First-principles data

- W diffusion along the Σ11 (113)[1-10] symmetric tilt grain boundary in bcc Mo: RPBE (remark: the same calculation in r2SCAN missed its lab check) E<sub>m</sub>(W_i) along [1-10], interstitial or interstitialcy 1.10 eV, E<sub>m</sub>(W_i) along [33-2], interstitial or interstitialcy 1.33 eV